crystal, case, functional, remark, ¹⁷O C_Q [MHz], asymmetry parameter η of the electric field gradient tensor
amorphous-phase InGaZnO4, "O atom (bonded to 2 In, 1 Ga and 1 Zn at 1.85 to 2.30 Å), defect-free, quenched sample 3", r2SCAN, such values missed their lab check; a learned potential made the glass, -2.04, 0.50